rhombohedral CoCr₃Nb₂ (R-3m) | HSE | electronic DOS in a window of about ±0.4 eV centered on the Fermi energy 0.793 states/eV per atom
Th3Pt4 (R-3), Ir substituting for Pt (site 3 of 3), 6.25% Ir | GGA-PBEsol | electronic DOS in a window of about ±0.4 eV centered on the Fermi energy 0.659 states/eV per atom
triclinic Ni₃B (P1), iron incorporated on the nickel sublattice (next to 3 B and 10 Ni), 1 in 24 | GGA-PBEsol | electronic DOS in a window of about ±0.4 eV centered on the Fermi energy 0.868 states/eV per atom | DOS spin polarization near E_F -6.83 % | net spin magnetisation per cell 2.791 μ_B | max. atomic spin moment m_s 2.121 μ_B
ScPd14Ag (P4/mmm) | BEEF-vdW | electronic DOS in a window of about ±0.4 eV centered on the Fermi energy 1.211 states/eV per atom